(2×1) Ge(100) with H on every dimer atom, one each, etch step (*Ge)2(*GeH)GeCl + Cl(g) → (*Ge)2GeCl2 + *GeH• (Cl• breaking the Ge-Ge dimer bond), surface unit cell of 1.28 nm² | r²SCAN+rVV10 | length of the Ge–Cl bond formed in the reaction, in the product geometry: 2.19 Å